[DFT (LDA)] Sr3Rh4Bi4 in I-42m, Cu substituting for Rh, 1 in 12 (remark: doubtful: it includes the strain energy of another functional's geometry): substitution energy = 0.38 eV
[DFT (r2SCAN)] Heusler NbCo2Al in Fm-3m, Pb substituting for Co, 1 in 16: substitution energy = 4.25 eV
[OFR2] MgAg4Al2 in R-3m, rhombohedral, In replacing Mg (In_Mg), 1 out of 4 (remark: doubtful: it includes the strain energy of another functional's geometry): substitution energy = 0.82 eV
[SevenNet-0 (machine-learned potential)] La4As2SbBi in P2/m, monoclinic, Lu replacing La (Lu_La) (next to 3 As, 2 Bi and 1 Sb), 1 out of 16: substitution energy = 0.48 eV
[DFT-PBEsol] L11 PtCu in R-3m, rhombohedral, Sn replacing Pt (Sn_Pt), 1 out of 16: substitution energy = 0.10 eV
[r2SCAN-L] Be2H4BNO3F2 in R3, Sn substituting for B, 1 in 4 (remark: doubtful: it includes the strain energy of another functional's geometry): substitution energy = 4.97 eV
[DFT-PBEsol] ZrTi5C6 in C2/m, P substituting for C (site 1 of 2), 1 in 18: substitution energy = 0.59 eV
[DFT (r2SCAN)] Nb14MoRh in P4/mmm, tetragonal, Zr replacing Nb (Zr_Nb) (site 1 of 5), 1 out of 28: substitution energy = 0.45 eV
[BEEF-vdW] Mg2Cd2Se3Te in C2, Cl substituting for Se (site 2 of 2), 1 in 12 (remark: doubtful: it includes the strain energy of another functional's geometry): substitution energy = 0.31 eV
[DFT-PBEsol] Mg2Pt3Si in R-3m, rhombohedral, Pb replacing Mg (Pb_Mg), 1 out of 8: substitution energy = 2.00 eV
[DFT (r2SCAN)] L12 Pt3Ag, Ni replacing Ag (Ni_Ag), 1 out of 8: substitution energy = -0.15 eV
[hybrid DFT (HSE06)] YPdGe2 in P2_1/m, monoclinic, Zr replacing Y (Zr_Y), 1 out of 8: substitution energy = 1.21 eV
[DFT (r2SCAN)] KGa3 in F222, orthorhombic, Si replacing Ga (Si_Ga) (5-fold site), 1 out of 18: substitution energy = 0.77 eV
[r2SCAN+D3(BJ)-ATM] Hf4SSe6Te in P3m1, trigonal, As replacing Se (As_Se) (site 6 of 6), 1 out of 24: substitution energy = 2.13 eV
[MACE-MPA-0 (machine-learned potential)] MgHf4InC2 in P-6m2, hexagonal, Cd replacing In (Cd_In), 1 out of 4: substitution energy = 0.47 eV
[PET-OMat-S (machine-learned potential)] La2Pd3AuSb4 in C222, orthorhombic, As replacing Sb (As_Sb) (site 2 of 3), 1 out of 12: substitution energy = -0.08 eV